Computed values

amorphous In-Zn-O with In:Zn = 2:1, In atom (bonded to 6 O; 3.67 Å from the defect) at an O vacancy (charge +2; the missing O was bonded to 2 In and 2 Zn; nearest metals Zn at 2.1 Å, In at 2.4 Å, Zn at 2.5 Å, In at 2.7 Å and In at 3.2 Å)
functional: HSE06 on r2SCAN geometries
remark: such values missed their lab check, which had only other elements; a learned potential made the glass
C_Q(¹¹⁵In): 114 MHz

hydroxylated m-HfO2(-111) slab carrying 2.3 terminal OH and 2.3 bridging OH groups per square nanometre, reaction O-H* + TaF5 → O-TaF4* + HF (first ligand exchange), calculated in a cell of 1.31 square nanometers
functional: rev-vdW-DF2//r2SCAN+rVV10
remark: r2SCAN+rVV10 missed its lab check on barriers; a higher saddle may lie on the way; a lower path may exist
forward barrier from the adsorbed state: 1.14 eV
ΔE_TS (vs. separated reactants): -1.97 eV
backward barrier from an intermediate: 0.75 eV
overall activation energy (maximum energy increase from any state to any later state, including desorption): 1.75 eV

cubic metallic rhodium (Fm-3m), Mg randomly substituted for Rh, 2.9 defects per 100 lattice sites
functional: PBEsol
d_min(Mg–Mg): 2.75 angstrom
smallest separation between any magnesium atom and its nearest rhodium neighbour: 2.64 angstrom
d_min(Rh–Rh): 2.62 angstrom

rhombohedral LaAlO3 (R-3c), Mg on Al's site next to N on O's site, in its lowest form at each charge
functional: HSE06
remark: not checked against measurements
(4+/3+) charge transition level above the VBM: 0.14 eV

oxygen vacancy near the a-HfO2/a-SiO2 interface, 5.5 Å into the a-SiO2 from interface 1
functional: HISS
remark: one site in one model; a metastable level in HSE06; the same calculation in HSE06 missed its lab check
ε(+2/+1) − E_VBM, a-HfO2: 2.55 eV
ε(+1/0) − E_VBM, a-HfO2: 1.31 eV

reconstructed (001) facet of bare monoclinic ZrO2, recoil ejection of O from the surface, momentum imparted along the outward normal to the topmost atom, O, held to the surface by 2 O-Zr bonds, 1.07 nm² surface cell at 0 K
functional: r2SCAN+rVV10 on r2SCAN geometries
remark: not checked against measurements
ΔE for removal of neutral O to infinity (all atoms frozen): 9.42 eV

thermal ALD of Ru on Ru(10-15) from Ru(Me-amd)2(CO)2, then O3, doses: 10 Pa for 2 s then 100 Pa for 10 s, with 5 s purges, Me-amd: N,N'-dimethylacetamidinate
functional: a mean-field microkinetic model on r2SCAN+rVV10//rev-vdW-DF2 (worse than guessing on published processes)
remark: this model missed its lab check; every site acts as a step edge in the model; the precursor already loosens a ligand as it lands; the model has no sink for the precursor's carbon, so any that stays limits growth; no sign that the precursor is stable; saturation is unsure, as dense layers rebuild the surface
top of the ALD temperature window over a 50 to 400 °C sweep: 400 °C

C-type yttrium(III) oxide, F replacing O adjacent to Si replacing Y, charge -2, C1 symmetry, local vibrational mode: the highest of 2 found about its light atoms, mainly a stretch of O-Si
functional: HSE06 at r2SCAN's lattice
remark: its lab check passed, but had no case like this; the structure may be metastable in r2SCAN
harmonic frequency: 671 1/cm